DFT results

SrTeSe2 in Pm, no. 6; r2SCAN+rVV10; electron mass (at 4° from the normal to the bc plane) 0.32 m_e; electron mass (along b) 0.66 m_e; electron mass (at 4° from c) 1.1 m_e
C13H15ClN4O3 in P1, no. 1; r2SCAN+rVV10; electron mass (at 7° from a) 7.7 m_e; electron mass (at 13° from the normal to the ac plane) 19 m_e